First-principles data

PBEsol on HSE06 geometries predicts that an Os-for-Al substitution (Os<sub>Al</sub>) in sapphire (Al<sub>2</sub>O<sub>3</sub>) (charge +2, spin 3/2, about C3 symmetry, nucleus: Al with 6 O at 1.80 to 2.07 Å, 2.9 Å from the atom with the most spin, mean of 3 alike) (remark: the isotropic part lacks core polarization) has an isotropic component of the aluminum-27 hyperfine interaction of 7.47 MHz and an axial part b of the aluminum-27 hyperfine interaction (A∥ = A<sub>iso</sub> + 2b) of 0.97 MHz.
PBEsol on HSE06 geometries gives a defect pair of an Y-for-Al substitution and a Si-for-Al substitution (Y<sub>Al</sub>–Si<sub>Al</sub>) in wurtzite AlN (space group P6<sub>3</sub>mc) (charge 0, spin 1/2, about C1 symmetry, nucleus: Al with 4 N at 1.86 to 1.96 Å, 2.97 Å from the atom with the most spin) (remark: the isotropic part lacks core polarization) an isotropic component of the aluminum-27 hyperfine interaction of 17.0 MHz and an axial part b of the aluminum-27 hyperfine interaction (A∥ = A<sub>iso</sub> + 2b) of 5.91 MHz.